DFT results

formula  system  method  remark  ΔETS relative to the clean surface (gas-phase reference for both) [eV]
reaction Ru(CH3)Cp(CO)2* + O* → Ru(CH2)Cp(CO)2* + OH* on Ru(0001) precovered with 10.1 O per nm²  cell cross-section 1.59 nm^2  rev-vdW-DF2  this method missed its lab check on clean surfaces' barriers; the barrier may be too high, as the path starts above the reactants' lowest state; the clean surface's cell may differ in width; it binds differently on the clean surface  2.87
decomposition of surface-bound MoOF4 to surface-bound MoOF3 and F on Mo(110) with 23.2 coadsorbed B atoms per nm²  cell cross-section 1.12 nm^2  RPBE//rev-vdW-DF2  DFT didn't follow the whole path; it binds differently on the clean surface  1.90
reaction Rh(acac)3* → Rh(CH3C(O)CHC(CH2)O)(acac)2* + H* on Rh(211) precovered with 5.6 NH per nm²  1.78 nm² cell, acac: acetylacetonate  optB88-vdW//rev-vdW-DF2  the same calculation in rev-vdW-DF2 missed its lab check on clean surfaces' barriers; it binds differently on the clean surface  1.41
reaction SiH3Cl* → SiH2Cl* + H* on Si-terminated tetragonal MoSi2(112) precovered with 3.6 (Cp) per nm²  cell cross-section 1.65 nm^2  r2SCAN+rVV10//rev-vdW-DF2  the same calculation in rev-vdW-DF2 missed its lab check on clean surfaces' barriers; the layer rearranges into a higher form than its reference, and a lower one may exist; the search may have missed a lower arrangement of the layer; the clean surface's cell may differ in width; it binds differently on the clean surface  0.48
the reaction SiH2Cl2* → SiHCl2* + H* on Si-terminated TaSi2(10-12) precovered with 7.9 CH3O per nm²  1.53 nm² cell  rev-vdW-DF2  this method missed its lab check on clean surfaces' barriers; the layer has a lower arrangement that the search missed; the surface itself rearranges; counts from the reactant's rearranged layer; the top may be too high, as its layer is in a higher form than the reactant's; the search may have missed a lower arrangement of the layer; may include a further rebuilding of the surface; the barrier may be too low, as DFT didn't follow the whole path; it binds differently on the clean surface  1.25
reaction SiH4* + Cl* → SiH3* + HCl* on Si-terminated PtSi(011) (axes b < a < c) precovered with 6.3 Cl per nm²  cell cross-section 1.58 nm^2  optB88-vdW//rev-vdW-DF2  the same calculation in rev-vdW-DF2 missed its lab check on clean surfaces' barriers; only an estimate, as no saddle converged  0.65
HCOOH(ads) → COOH(ads) + H(ads) on MeCp-covered Ir(111) (1.9 MeCp/nm²)  cell cross-section 1.61 nm^2  rev-vdW-DF2  this method missed its lab check on clean surfaces' barriers; the clean surface's cell may differ in width  -0.16
surface reaction AlI3(ads) → AlI2(ads) + I(ads) on Al/Co-terminated CoAl(110) initially covered with CO at 6.6 per nm²  cell cross-section 0.91 nm^2  RPBE//rev-vdW-DF2  the saddle has no imaginary mode on a rigid slab; the layer rearranges into a higher form than its reference, and a lower one may exist; it binds differently on the clean surface  3.38
SiH2I2* → SiHI2* + H* on a CoSi(100) slab (Co/Si-terminated) with a preadsorbed EtCp coverage of 1.9 nm⁻²  cell cross-section 1.56 nm^2  RPBE//rev-vdW-DF2  the clean surface's cell may differ in width; the clean surface's value is doubtful  -0.13
dissociation of adsorbed IrF6 into adsorbed IrF5 and F on Al/Ir-terminated IrAl(110) with 7.8 preadsorbed H atoms per nm²  cell cross-section 1.02 nm^2  rev-vdW-DF2  this method missed its lab check on clean surfaces' barriers; the layer rearranges into a higher form than its reference, and a lower one may exist; the clean surface's value is doubtful  -0.10
the reaction SiCl4* → SiCl3* + Cl* on Si-terminated Mo3Si(110) precovered with 3.7 N(CH3)2 per nm²  1.35 nm² cell  rev-vdW-DF2  this method missed its lab check on clean surfaces' barriers; the search may have missed a lower arrangement of the layer; DFT didn't follow the whole path; the clean surface's value is doubtful  1.02
the reaction NbF5* → NbF4* + F* on Si-terminated NbSi2(10-12) precovered with 6.5 CH3 per nm²  1.53 nm² cell  r2SCAN+rVV10//rev-vdW-DF2  the same calculation in rev-vdW-DF2 missed its lab check on clean surfaces' barriers; the surface itself rearranges; the layer rearranges into a higher form than its reference, and a lower one may exist; may include a further rebuilding of the surface; only an estimate, as no saddle converged; it binds differently on the clean surface  1.38
the reaction Sc(MeCp)3* → Sc(cyclo[C(CH2)CHCHCHCH])(MeCp)2* + H* on Al/Sc-terminated Al3Sc(111) precovered with 6.9 H per nm²  2.03 nm² cell  rev-vdW-DF2  this method missed its lab check on clean surfaces' barriers; the barrier may be too high, as the path starts above the reactants' lowest state; the search may have missed a lower arrangement of the layer  0.58
surface reaction SiH3N(CH3)2* → N(CH3)2* + SiH3* over Si-terminated tetragonal WSi2(112) pre-covered by 6.4 Br atoms per square nanometre  cell cross-section 1.24 nm^2  optB88-vdW//rev-vdW-DF2  the same calculation in rev-vdW-DF2 missed its lab check on clean surfaces' barriers; the layer has a lower arrangement that the search missed; the surface itself rearranges; it binds differently on the clean surface  2.13